Simulation summary

Calculations on AsBGaSb [P3m1] with MS-PBEl (remark: doubtful: the cell isn't fully relaxed) yield a N(E) within ~0.4 eV of EF of 0.148 states/eV per atom.

With PBEsol, we obtain for Be2SeTe3Zn2 [Cm] (remark: without LO-TO splitting) an ω_max(Γ) of 499 cm-1.